First-principles data

| compound | theory | remark | result |
|---|---|---|---|
| a-As6Se83Si11 | r2SCAN with HSE06's shift | a learned potential made the glass | refractive index at 1550 nm 2.430 |
| amorphous Ge36Te50Se14 | r2SCAN with HSE06's shift | a learned potential made the glass | refractive index at 1550 nm 3.967 |
| a-Ge7S50Te43 | r2SCAN with HSE06's shift | a learned potential made the glass | refractive index at 1550 nm 3.632 |
| a-Ta0.5Bi0.3Nb0.2O2.2 | r2SCAN+rVV10 | a learned potential made the glass | density 7.348 g/cm³; Young's modulus 71.8 GPa; mean coordination of the cations 5.78; mean bond length 2.081 Å; formation energy -2.61 eV/atom |
| amorphous Si66Al34 oxynitride with 43% N | r2SCAN with HSE06's shift | a learned potential made the glass | theoretical Tauc gap 5.04 eV; refractive index at 633 nm 1.763 |
| a-Ge16Sb9Se50Te25 | r²SCAN | a learned potential made the glass | static dielectric constant 13.5 |
| a-Zr0.5Ti0.43Ba0.07O1.93 | r²SCAN | a learned potential made the glass | static dielectric constant 26.1 |
| a-SiYAlOxNy (Si:Y:Al = 44:35:21, O:N = 80:20) | r²SCAN | a learned potential made the glass | static dielectric constant 11.7 |
| amorphous B45C35H20 at 2.203 g/cm³ | r2SCAN with HSE06's shift | a learned potential made the glass; this method failed a lab check: refractive index | refractive index at 633 nm 2.905 |
| a-Si0.5K0.29P0.21O1.67 | r²SCAN | a learned potential made the glass | static dielectric constant 5.28 |
| a-Si0.79Al0.21O1.895 | r2SCAN+rVV10 | a learned potential made the glass | density 2.321 g/cm³; Young's modulus 70.9 GPa; mean coordination of the cations 4.00; mean bond length 1.648 Å; formation energy -2.99 eV/atom |
| a-Zr0.5Hf0.42La0.08O1.96 | r2SCAN+rVV10 | a learned potential made the glass | density 7.221 g/cm³; Young's modulus 132 GPa; mean coordination of the cations 6.55; mean bond length 2.156 Å; formation energy -3.70 eV/atom |
| a-Ga0.52Si0.28W0.2O1.94 | r2SCAN with HSE06's shift | a learned potential made the glass | theoretical Tauc gap 4.51 eV; refractive index at 633 nm 1.721 |
| a-Ge22S25Se25Te28 | r2SCAN+rVV10 | a learned potential made the glass | density 4.178 g/cm³; Young's modulus 14.8 GPa; mean coordination 2.47; mean bond length 2.416 Å; formation energy -0.124 eV/atom |
| a-Zn0.6W0.2Ge0.11In0.09O1.555 | r2SCAN with HSE06's shift | a learned potential made the glass | theoretical Tauc gap 3.68 eV; refractive index at 633 nm 1.994 |
| a-SiOxNy (O:N = 56:44) | r2SCAN with HSE06's shift | a learned potential made the glass | theoretical Tauc gap 5.49 eV; refractive index at 633 nm 1.748 |
| amorphous Ge26Ag7Te43Se24 | r2SCAN with HSE06's shift | a learned potential made the glass | refractive index at 1550 nm 4.236 |
| a-As40P15S45 | r2SCAN with HSE06's shift | a learned potential made the glass | refractive index at 1550 nm 2.741 |
| a-Si0.69Zr0.24B0.07O1.965 | r²SCAN | a learned potential made the glass | static dielectric constant 5.93 |
| amorphous Ge15As13Sn6Se66 | r2SCAN with HSE06's shift | a learned potential made the glass; this method failed a lab check: Tauc gap, between like materials | theoretical Tauc gap 1.62 eV |
| a-Ge26Se24Te50 | r2SCAN+rVV10 | a learned potential made the glass | density 4.997 g/cm³; Young's modulus 17.8 GPa; mean coordination 2.57; mean bond length 2.578 Å; formation energy -0.0200 eV/atom |
| amorphous Ge25Ga15S60 | a learned potential | - | density 3.194 g/cm³; number density 40.19 atoms/nm³; mean coordination 2.875 |
| amorphous Sb40S48Te12 | r2SCAN+rVV10 | a learned potential made the glass | density 4.476 g/cm³; Young's modulus 18.9 GPa; mean coordination 2.50; mean bond length 2.575 Å; formation energy -0.171 eV/atom |
| a-Zn0.69W0.2In0.06Ga0.05O1.455 | r²SCAN | a learned potential made the glass | static dielectric constant 13.9 |